Calculated properties

Compound  Space group  Method  Remark  Result  observed
ordered Mg$_{0.5}$Zn$_{0.5}$Pd  P4/mmm  SevenNet-0 (machine-learned potential)  doubtful: it relaxed to a cell whose proportions differ from the given one's by over 8%  elastic modulus C$_{44}$ 43.03 GPa; polycrystalline Poisson's ratio ν (Hill average) 0.414; polycrystalline longitudinal elastic wave velocity v$_{l}$ 4.247 km s⁻¹; v$_{t}$ (polycrystal) 1.628 km s⁻¹; Debye temperature from elastic wave velocities 221.2 K  -
SrLa$_{2}$TiO$_{6}$  R$\bar{3}$  SevenNet-l3i5 (machine-learned potential)  -  elastic modulus C$_{44}$ 34.67 GPa; polycrystalline Poisson's ratio ν (Hill average) 0.278; polycrystalline longitudinal elastic wave velocity v$_{l}$ 5.109 km s⁻¹; v$_{t}$ (polycrystal) 2.833 km s⁻¹; Debye temperature from elastic wave velocities 380.1 K  -
CaMoO4  I41/amd  PET-OMAD-S (machine-learned potential)  -  elastic modulus C$_{44}$ 23.64 GPa; frequency of the highest optical mode at Γ in the computed cell 919.6 cm-1; polycrystalline Poisson's ratio ν (Hill average) 0.333; polycrystalline longitudinal elastic wave velocity v$_{l}$ 5.486 km s⁻¹; v$_{t}$ (polycrystal) 2.744 km s⁻¹; Debye temperature from elastic wave velocities 373.8 K  CaMoO4 (I41/a): Poisson's ratio = 0.29, longitudinal speed of sound = 5.634 km/s (293 K, Hill average from single-crystal elastic constants), transverse speed of sound = 3.06 km/s (293 K, Hill average from single-crystal elastic constants), Debye temperature = 432.8 K (298 K, from elastic constants, Hill average from single-crystal elastic constants, ultrasonic pulse)
Na2SrPbI6  R3  PET-OMat-S (machine-learned potential)  -  elastic modulus C$_{44}$ 6.81 GPa; polycrystalline Poisson's ratio ν (Hill average) 0.327; polycrystalline longitudinal elastic wave velocity v$_{l}$ 2.267 km s⁻¹; v$_{t}$ (polycrystal) 1.149 km s⁻¹; Debye temperature from elastic wave velocities 109.2 K  -
Sc$_{2}$PC  R$\bar{3}$m  MACE-MPA-0 (machine-learned potential)  -  elastic modulus C$_{44}$ 100.4 GPa; polycrystalline Poisson's ratio ν (Hill average) 0.279; polycrystalline longitudinal elastic wave velocity v$_{l}$ 7.854 km s⁻¹; v$_{t}$ (polycrystal) 4.348 km s⁻¹; Debye temperature from elastic wave velocities 578.9 K  -
Au$_{4}$CuSi  P4/mmm  PET-OMat-S (machine-learned potential)  -  elastic modulus C$_{44}$ 14.52 GPa; polycrystalline Poisson's ratio ν (Hill average) 0.462; polycrystalline longitudinal elastic wave velocity v$_{l}$ 2.934 km s⁻¹; v$_{t}$ (polycrystal) 0.780 km s⁻¹; Debye temperature from elastic wave velocities 100.9 K  -
CdHg5Se3Te3  P3m1  GGA-PBEsol  -  elastic modulus C$_{44}$ 11.24 GPa; polycrystalline Poisson's ratio ν (Hill average) 0.367; polycrystalline longitudinal elastic wave velocity v$_{l}$ 2.876 km s⁻¹; v$_{t}$ (polycrystal) 1.319 km s⁻¹; Debye temperature from elastic wave velocities 140.0 K  -
VWSi$_{2}$C$_{4}$  P3m1  PET-OMAD-S (machine-learned potential)  -  elastic modulus C$_{44}$ 44.05 GPa; polycrystalline Poisson's ratio ν (Hill average) 0.345; polycrystalline longitudinal elastic wave velocity v$_{l}$ 7.119 km s⁻¹; v$_{t}$ (polycrystal) 3.466 km s⁻¹; Debye temperature from elastic wave velocities 519.3 K  -
Li4CaP2  R-3m  PET-OMat-S+D3(BJ) (machine-learned potential)  -  elastic modulus C$_{44}$ 39.31 GPa; polycrystalline Poisson's ratio ν (Hill average) 0.145; polycrystalline longitudinal elastic wave velocity v$_{l}$ 7.511 km s⁻¹; v$_{t}$ (polycrystal) 4.839 km s⁻¹; Debye temperature from elastic wave velocities 634.7 K  -
MoRu$_{3}$Cu$_{2}$  P4/mmm  PET-MAD-S 1.6 (machine-learned potential)  -  elastic modulus C$_{44}$ 138.7 GPa; polycrystalline Poisson's ratio ν (Hill average) 0.347; polycrystalline longitudinal elastic wave velocity v$_{l}$ 5.314 km s⁻¹; v$_{t}$ (polycrystal) 2.574 km s⁻¹; Debye temperature from elastic wave velocities 363.5 K  -
MnIn$_{2}$  P4/mmm  PET-OMat-S (machine-learned potential)  -  elastic modulus C$_{44}$ 44.11 GPa; polycrystalline Poisson's ratio ν (Hill average) 0.334; polycrystalline longitudinal elastic wave velocity v$_{l}$ 5.082 km s⁻¹; v$_{t}$ (polycrystal) 2.537 km s⁻¹; Debye temperature from elastic wave velocities 311.3 K  -
Cu$_{4}$TiTe$_{4}$  I$\bar{4}$2m  GGA-PBEsol  -  elastic modulus C$_{44}$ 33.45 GPa; frequency of the highest optical mode at Γ in the computed cell 282.4 cm-1; polycrystalline Poisson's ratio ν (Hill average) 0.302; polycrystalline longitudinal elastic wave velocity v$_{l}$ 3.960 km s⁻¹; v$_{t}$ (polycrystal) 2.108 km s⁻¹; Debye temperature from elastic wave velocities 246.8 K  -
ordered Sr$_{0.8}$Ba$_{0.2}$O  I4/mmm  MACE-MPA-0 (machine-learned potential)  -  elastic modulus C$_{44}$ 47.45 GPa; polycrystalline Poisson's ratio ν (Hill average) 0.241; polycrystalline longitudinal elastic wave velocity v$_{l}$ 5.342 km s⁻¹; v$_{t}$ (polycrystal) 3.121 km s⁻¹; Debye temperature from elastic wave velocities 389.7 K  -
ZnAlBS$_{4}$  I$\bar{4}$  SevenNet-0 (machine-learned potential)  -  elastic modulus C$_{44}$ 35.47 GPa; polycrystalline Poisson's ratio ν (Hill average) 0.301; polycrystalline longitudinal elastic wave velocity v$_{l}$ 5.619 km s⁻¹; v$_{t}$ (polycrystal) 2.996 km s⁻¹; Debye temperature from elastic wave velocities 371.9 K  -
RbLiCdS2  P3m1  PET-MAD-S 1.6 (machine-learned potential)  -  elastic modulus C$_{44}$ 21.49 GPa; polycrystalline Poisson's ratio ν (Hill average) 0.263; polycrystalline longitudinal elastic wave velocity v$_{l}$ 4.119 km s⁻¹; v$_{t}$ (polycrystal) 2.337 km s⁻¹; Debye temperature from elastic wave velocities 265.9 K  -
Tl2At3  I41/amd  PET-MAD-S 1.6 (machine-learned potential)  -  elastic modulus C$_{44}$ 4.67 GPa; polycrystalline Poisson's ratio ν (Hill average) 0.356; polycrystalline longitudinal elastic wave velocity v$_{l}$ 1.928 km s⁻¹; v$_{t}$ (polycrystal) 0.911 km s⁻¹; Debye temperature from elastic wave velocities 87.02 K  -
Cu8Ge  I4/mmm  SevenNet-0 (machine-learned potential)  -  elastic modulus C$_{44}$ 36.12 GPa; polycrystalline Poisson's ratio ν (Hill average) 0.402; polycrystalline longitudinal elastic wave velocity v$_{l}$ 4.408 km s⁻¹; v$_{t}$ (polycrystal) 1.781 km s⁻¹; Debye temperature from elastic wave velocities 260.2 K  -
Ag$_{2}$Cu$_{3}$In  P$\bar{6}$2m  PET-MAD-S 1.6 (machine-learned potential)  -  elastic modulus C$_{44}$ 35.33 GPa; polycrystalline Poisson's ratio ν (Hill average) 0.361; polycrystalline longitudinal elastic wave velocity v$_{l}$ 3.930 km s⁻¹; v$_{t}$ (polycrystal) 1.832 km s⁻¹; Debye temperature from elastic wave velocities 248.0 K  -
Hf$_{3}$ZrC$_{2}$S$_{2}$  P3m1  MACE-MPA-0 (machine-learned potential)  -  elastic modulus C$_{44}$ 110.0 GPa; polycrystalline Poisson's ratio ν (Hill average) 0.238; polycrystalline longitudinal elastic wave velocity v$_{l}$ 5.764 km s⁻¹; v$_{t}$ (polycrystal) 3.380 km s⁻¹; Debye temperature from elastic wave velocities 451.7 K  -
BeHgS$_{2}$  I$\bar{4}$2d  MACE-MPA-0 (machine-learned potential)  -  elastic modulus C$_{44}$ 43.72 GPa; polycrystalline Poisson's ratio ν (Hill average) 0.294; polycrystalline longitudinal elastic wave velocity v$_{l}$ 4.230 km s⁻¹; v$_{t}$ (polycrystal) 2.287 km s⁻¹; Debye temperature from elastic wave velocities 282.6 K  -
TiAuIn  F$\bar{4}$3m  DFT-LDA  -  elastic modulus C$_{44}$ 60.17 GPa; polycrystalline Poisson's ratio ν (Hill average) 0.334; polycrystalline longitudinal elastic wave velocity v$_{l}$ 4.418 km s⁻¹; v$_{t}$ (polycrystal) 2.204 km s⁻¹; Debye temperature from elastic wave velocities 272.3 K  -
InGa$_{4}$PBi$_{4}$  R3m  PET-OMat-S (machine-learned potential)  -  elastic modulus C$_{44}$ 16.89 GPa; polycrystalline Poisson's ratio ν (Hill average) 0.296; polycrystalline longitudinal elastic wave velocity v$_{l}$ 3.030 km s⁻¹; v$_{t}$ (polycrystal) 1.632 km s⁻¹; Debye temperature from elastic wave velocities 170.1 K  -
BaTaNO$_{2}$  P4mm  SevenNet-0+D3(BJ) (machine-learned potential)  -  elastic modulus C$_{44}$ 97.01 GPa; polycrystalline Poisson's ratio ν (Hill average) 0.246; polycrystalline longitudinal elastic wave velocity v$_{l}$ 5.667 km s⁻¹; v$_{t}$ (polycrystal) 3.287 km s⁻¹; Debye temperature from elastic wave velocities 449.4 K  -
MgHgSeTe  P3m1  PET-OMat-S (machine-learned potential)  -  elastic modulus C$_{44}$ 11.47 GPa; polycrystalline Poisson's ratio ν (Hill average) 0.342; polycrystalline longitudinal elastic wave velocity v$_{l}$ 3.151 km s⁻¹; v$_{t}$ (polycrystal) 1.543 km s⁻¹; Debye temperature from elastic wave velocities 162.2 K  -
HfRuBr6  P-31m  vdW-DF  -  elastic modulus C$_{44}$ 4.27 GPa; frequency of the highest optical mode at Γ in the computed cell 227.0 cm-1; polycrystalline Poisson's ratio ν (Hill average) 0.259  -
BaCaAuBi  F$\bar{4}$3m  GGA-PBEsol  -  elastic modulus C$_{44}$ 6.82 GPa; polycrystalline Poisson's ratio ν (Hill average) 0.365; polycrystalline longitudinal elastic wave velocity v$_{l}$ 2.670 km s⁻¹; v$_{t}$ (polycrystal) 1.232 km s⁻¹; Debye temperature from elastic wave velocities 132.3 K  -
MoNb$_{4}$N$_{5}$  P$\bar{6}$m2  PET-MAD-S 1.6 (machine-learned potential)  -  elastic modulus C$_{44}$ 167.8 GPa; polycrystalline Poisson's ratio ν (Hill average) 0.220; polycrystalline longitudinal elastic wave velocity v$_{l}$ 7.671 km s⁻¹; v$_{t}$ (polycrystal) 4.595 km s⁻¹; Debye temperature from elastic wave velocities 685.7 K  -
Mo$_{3}$SSe$_{5}$  P3m1  GFN1-xTB (tight binding)  doubtful: it relaxed to a cell whose proportions differ from the given one's by over 8%  elastic modulus C$_{44}$ 7.74 GPa; polycrystalline Poisson's ratio ν (Hill average) 0.294  -
AgHg$_{2}$AlTe$_{4}$  I$\bar{4}$2m  GGA-PBEsol  -  elastic modulus C$_{44}$ 21.92 GPa; polycrystalline Poisson's ratio ν (Hill average) 0.347; polycrystalline longitudinal elastic wave velocity v$_{l}$ 3.135 km s⁻¹; v$_{t}$ (polycrystal) 1.519 km s⁻¹; Debye temperature from elastic wave velocities 159.9 K  -
CaMgCu  P4/nmm  MACE-MPA-0 (machine-learned potential)  -  elastic modulus C$_{44}$ 22.30 GPa; polycrystalline Poisson's ratio ν (Hill average) 0.302; polycrystalline longitudinal elastic wave velocity v$_{l}$ 4.331 km s⁻¹; v$_{t}$ (polycrystal) 2.307 km s⁻¹; Debye temperature from elastic wave velocities 267.3 K  -
Ti3Pt3Ge2Pb  I-4m2  PET-OMAD-S (machine-learned potential)  -  elastic modulus C$_{44}$ 70.97 GPa; polycrystalline Poisson's ratio ν (Hill average) 0.327; polycrystalline longitudinal elastic wave velocity v$_{l}$ 4.530 km s⁻¹; v$_{t}$ (polycrystal) 2.296 km s⁻¹; Debye temperature from elastic wave velocities 290.8 K  -
SrLaAl$_{2}$Si$_{2}$  P$\bar{3}$m1  PET-OMAD-S (machine-learned potential)  -  elastic modulus C$_{44}$ 46.24 GPa; polycrystalline Poisson's ratio ν (Hill average) 0.236; polycrystalline longitudinal elastic wave velocity v$_{l}$ 5.309 km s⁻¹; v$_{t}$ (polycrystal) 3.119 km s⁻¹; Debye temperature from elastic wave velocities 360.9 K  -